DFT results

triclinic AsBi5Pd6Sb2 [P1], mid pair by GGA-PBEsol => density of states within about 0.4 eV of the Fermi level 0.463 states/eV per atom
orthorhombic Cu2Ni3Ti [Imm2] by GGA-PBEsol => density of states within about 0.4 eV of the Fermi level 0.745 states/eV per atom, shear modulus (Hill average) 86.76 GPa, Young's modulus (Hill average) 226.5 GPa, highest zone-centre vibration of the computed cell 447.0 cm⁻¹, energy of mixing from TiCu5 and TiNi5 in the F-43m structure 3.048 meV/atom, Poisson's ratio (Hill average) 0.305
MnPd5As [P4/mmm], neutral Pd vacancy (11-fold site), 28-atom cell by MS-B86bl => density of states within about 0.4 eV of the Fermi level 0.353 states/eV per atom, spin polarisation near the Fermi level 25.26 %, net spin moment of the cell 18.25 μB, largest spin moment on one atom 4.198 μB
Fe2Co5Si [Pbam], neutral Fe vacancy, 32-atom cell by LDA => density of states within about 0.4 eV of the Fermi level 1.059 states/eV per atom, spin polarisation near the Fermi level -32.36 %, net spin moment of the cell 41.48 μB, largest spin moment on one atom 2.535 μB
BaAg2Ge2 [I4/mmm], Ga substituting for Ge, 25% Ga by optB88-vdW => density of states within about 0.4 eV of the Fermi level 0.400 states/eV per atom
tetragonal NbTaW6 [P4/mmm], neutral Nb vacancy (V_Nb), simulation box of 32 atoms by r²SCAN => density of states within about 0.4 eV of the Fermi level 0.515 states/eV per atom
tetragonal CuIn2Pd9 [P4/mmm], neutral In vacancy (V_In), simulation box of 24 atoms by HISS => density of states within about 0.4 eV of the Fermi level 0.599 states/eV per atom
cubic NbNi2 [Fd-3m] by r2SCAN+rVV10 => density of states within about 0.4 eV of the Fermi level 1.373 states/eV per atom
trigonal B6HfZr2 [P-31m] by LDA => density of states within about 0.4 eV of the Fermi level 0.100 states/eV per atom
Ti3Sn [Pm-3m], Lu substituting for Sn, 1 in 8 by WC => density of states within about 0.4 eV of the Fermi level 1.456 states/eV per atom
orthorhombic In2Ni [Fddd] by r²SCAN => density of states within about 0.4 eV of the Fermi level 0.425 states/eV per atom
triclinic Ga4Mg3Zn [P-1], neutral interstitial O (O_i), simulation box of 32 atoms by GGA-PBEsol => density of states within about 0.4 eV of the Fermi level 0.346 states/eV per atom
tetragonal B2IrN2NiY2 [P-4m2], neutral Ir vacancy (V_Ir), simulation box of 32 atoms by GGA-PBEsol => density of states within about 0.4 eV of the Fermi level 0.302 states/eV per atom
monoclinic AgInSr6 [C2/m], neutral native In interstitial (In_i), simulation box of 32 atoms by HISS => density of states within about 0.4 eV of the Fermi level 0.742 states/eV per atom
tetragonal C2Hf4N5Zr3 [I4mm], P-for-N substitution (P_N) (site 5 of 5), 10% P doping by r²SCAN => density of states within about 0.4 eV of the Fermi level 0.269 states/eV per atom
Rh5Pt [P-62m], neutral Rh vacancy (next to 2 Pt and 10 Rh), 36-atom cell by GGA-PBEsol => density of states within about 0.4 eV of the Fermi level 1.685 states/eV per atom
Hf2Ti2C3N [R-3m], neutral N vacancy, 32-atom cell by GGA-PBEsol => density of states within about 0.4 eV of the Fermi level 0.246 states/eV per atom
orthorhombic Al3Au2Hf2IrZr [Amm2], neutral Hf-on-Al antisite (Hf_Al) (site 2 of 2), simulation box of 36 atoms by HSE => density of states within about 0.4 eV of the Fermi level 0.365 states/eV per atom
tetragonal CaCu2Zn2 [I4/mmm] by HSE => density of states within about 0.4 eV of the Fermi level 0.369 states/eV per atom
tetragonal AlCuPt2 [P4/mmm], Mn-for-Al substitution (Mn_Al), 1 of 8 replaced by r²SCAN => density of states within about 0.4 eV of the Fermi level 0.224 states/eV per atom, spin polarisation near the Fermi level 5.20 %, net spin moment of the cell 4.675 μB, largest spin moment on one atom 4.172 μB
tetragonal AuCaCuGe2 [I-4m2] by r2SCAN+SOC => density of states within about 0.4 eV of the Fermi level 0.302 states/eV per atom
cubic InNb3 [Pm-3n] by BLYP => density of states within about 0.4 eV of the Fermi level 1.340 states/eV per atom
tetragonal ClO4Sb2Yb [P4/mmm] by r²SCAN => density of states within about 0.4 eV of the Fermi level 0.321 states/eV per atom
CrB-type tantalum monoboride, Cl-for-B substitution (Cl_B), 12.5% Cl doping by mBEEF => density of states within about 0.4 eV of the Fermi level 0.306 states/eV per atom
UScS3 [Cmcm], As substituting for S (site 1 of 2), 16.7% As by GGA-PBEsol => density of states within about 0.4 eV of the Fermi level 1.263 states/eV per atom, spin polarisation near the Fermi level 82.14 %, net spin moment of the cell 4.292 μB, largest spin moment on one atom 1.905 μB
tetragonal AgMgPd2 [P4/mmm], Li-for-Pd substitution (Li_Pd), 1 of 16 replaced by r²SCAN (remark: doubtful: the average over energy may be far from the value at the Fermi level itself, and can even change the other way) => density of states within about 0.4 eV of the Fermi level 0.275 states/eV per atom
rhombohedral Cu4Pt3 [R3] by SCAN+rVV10 => density of states within about 0.4 eV of the Fermi level 0.684 states/eV per atom
hexagonal IrSb2Zr6 [P-62m], As-for-Sb substitution (As_Sb), 16.7% As doping by GGA-PBEsol => density of states within about 0.4 eV of the Fermi level 0.786 states/eV per atom
orthorhombic AuSb [Pnma], (010) facet, 7.6 Å slab by HSE => density of states within about 0.4 eV of the Fermi level 0.351 states/eV per atom
rhombohedral Ga3Mg2Ru [R-3m], neutral Mg vacancy (V_Mg), simulation box of 24 atoms by HSE => density of states within about 0.4 eV of the Fermi level 0.337 states/eV per atom
orthorhombic BiSb4Sn5 [Fmmm] by LDA => density of states within about 0.4 eV of the Fermi level 0.527 states/eV per atom
covellite CuS [P63/mmc] by HSE12s => density of states within about 0.4 eV of the Fermi level 0.255 states/eV per atom